First-principles data

indium gallium zinc oxide in R3m, gallium-site cerium (Ce(Ga)), ordered model, charge +1 / HSE06 (remark: its small supercell probably lowers the symmetry) / on-site force constant of Ce (softest direction): 23.5 eV/Å² / on-site force constant of Ce (intermediate direction): 23.5 eV/Å² / on-site force constant of Ce (stiffest direction): 24.5 eV/Å²